Calculations on the reaction Al(CH3)I2* → AlI2* + CH3* on Mo(321) with RPBE//rev-vdW-DF2 (remark: only an estimate, as no saddle converged; a reactant or product has no intact minimum) yield a saddle-point energy with respect to the gaseous reactant of -1.54 eV.
Calculations on the reaction Ru(C6H6)(chd)* → Ru(cyclo[CCHCHCHCHCH])(chd)* + H* on Ru(0001) precovered with 7.5 O per nm² (1.59 nm² cell, chd: 1,3-cyclohexadiene) with optB88-vdW//rev-vdW-DF2 (remark: the same calculation in rev-vdW-DF2 missed its lab check on clean surfaces' barriers; the barrier may be too high, as the path starts above the reactants' lowest state; any barrier to entering the layer is left out) yield a saddle-point energy with respect to the gaseous reactant of -0.50 eV.